We ran LAK on r2SCAN geometries on a Zn atom (bonded to 4 O; 3.07 Å from the defect) at interstitial H (charge +1; as a hydroxyl; nearest metals Zn at 2.3 Å, Ga at 2.4 Å, Zn at 2.5 Å, Ga at 2.6 Å and Zn at 3.1 Å) in amorphous mixed oxide of indium, gallium and zinc in the atomic proportions 1:1:4 (remark: such values missed their lab check; a learned potential made the glass; includes a lasting rearrangement of the glass) and found that its ⁶⁷Zn NMR quadrupolar coupling parameter C_Q is -11.2 MHz.
We ran HSE06 on r2SCAN geometries on a Zn atom (bonded to 5 O at 1.94 to 2.18 Å) in amorphous mixed oxide of indium, gallium and zinc in the atomic proportions 2:3:1 (defect-free quenched configuration #4) (remark: such values missed their lab check; a learned potential made the glass; the sign means little, as η is near 1) and found that its ⁶⁷Zn NMR quadrupolar coupling parameter C_Q is -14.7 MHz.
We ran r²SCAN on a Zn atom (bonded to 4 O at 1.90 to 2.00 Å) in amorphous In-Ga-Zn oxide (In:Ga:Zn = 1:4:1) (defect-free, quenched sample 5) (remark: such values missed their lab check; a learned potential made the glass) and found that its ⁶⁷Zn NMR quadrupolar coupling parameter C_Q is -13.2 MHz and its EFG tensor asymmetry is 0.49.
When a Zn atom (neighbours O at 1.94, 1.98 and 1.99 Å; H at 1.64 Å; nearest metal Zn at 2.80 Å; 1.64 Å from the defect) at an O vacancy holding one H (charge -1; as H on metal; the missing O was bonded to 1 In and 3 Zn; nearest metals Zn at 1.9 Å, Zn at 2.0 Å, Zn at 2.1 Å, In at 2.2 Å and Zn at 3.1 Å) in amorphous In-Zn oxide (In:Zn = 1:3) is calculated with r²SCAN (remark: such values missed their lab check; a learned potential made the glass; it may ionize in a larger cell; metals trap two of the electrons, and in HSE06 such forms are almost never as stable as charge +1), the ⁶⁷Zn NMR quadrupolar coupling parameter C_Q is -15.2 MHz and the EFG tensor asymmetry is 0.17.
We ran r²SCAN on a Zn atom (bonded to 4 O at 1.93 to 2.12 Å) (the higher in coupling of 2 such) in amorphous oxide of Ga and Zn in the atomic ratio 1:5 (defect-free quenched configuration #5) (remark: such values missed their lab check; a learned potential made the glass) and found that its ⁶⁷Zn NMR quadrupolar coupling parameter C_Q is 27.7 MHz and its EFG tensor asymmetry is 0.56.
When a Zn atom (bonded to 4 O; 3.55 Å from the defect) at an O vacancy (charge 0; the missing O was bonded to 2 In and 1 Ga; nearest metals In at 1.4 Å, In at 2.3 Å, Ga at 2.4 Å, In at 3.1 Å and Zn at 3.2 Å) in non-crystalline InGaZnO4 formed by cooling at 3 kelvin per picosecond is calculated with LAK on r2SCAN geometries (remark: such values missed their lab check; a learned potential made the glass), the ⁶⁷Zn NMR quadrupolar coupling parameter C_Q is 18.4 MHz.
When a Zn atom (bonded to 4 O; 3.67 Å from the defect) at an O vacancy holding one H (charge +1; as H on metal; the missing O was bonded to 1 In and 2 Zn; nearest metals Zn at 1.9 Å, In at 1.9 Å, Zn at 2.4 Å, In at 3.4 Å and In at 3.5 Å) in amorphous oxide of In and Zn in the atomic ratio 2:1 is calculated with HSE06 on r2SCAN geometries (remark: such values missed their lab check; a learned potential made the glass), the ⁶⁷Zn NMR quadrupolar coupling parameter C_Q is 17.9 MHz.
When a Zn atom (bonded to 4 O; 3.13 Å from the defect) at interstitial H (charge -1; as H on metal; nearest metals Zn at 1.7 Å, Ga at 1.7 Å, Zn at 2.7 Å, Zn at 3.0 Å and Zn at 3.1 Å) in amorphous Ga-Zn oxide (Ga:Zn = 1:2) is calculated with HSE06 on r2SCAN geometries (remark: such values missed their lab check; a learned potential made the glass; usually not the lowest form at this charge), the ⁶⁷Zn NMR quadrupolar coupling parameter C_Q is -14.4 MHz.